Computed values

PbZnTe2 (#115) by AM05 (remark: doubtful: the gap is so narrow that the bands may be inverted) → hole mass (harmonic mean over directions) 0.412 m_e